DFT results

Formula, Space group, System, Functional, Remark, ω_max(Γ) [cm-1]
As₂Ba₂OPb₂, I4/mmm, lattice fixed to that of Ba₂Ca₂As₂O, r2SCAN, without LO-TO splitting, 176